## Ag₂FePbS₄ (Fmm2)
DFT (PBEsol) results
formation energy per atom: -0.2 eV/atom

## Hg$_{3}$STe$_{2}$ (Cmc2$_{1}$)
PET-MAD-S 1.6 (machine-learned potential) results
formation energy per atom: -0.2 eV/atom